DFT results

| compound | system | method | ∫(ρ↑ − ρ↓) dV over the atom's Voronoi cell [electrons] |
|---|---|---|---|
| monoclinic HfO2 | Sc–W defect pair (Sc_Hf–W_Hf), charge 0, spin 1/2, about C1 symmetry, nucleus: Hf with 7 O at 2.04 to 2.29 Å, 3.39 Å from the atom with the most spin | r2SCAN on HSE06 geometries | 0.010 |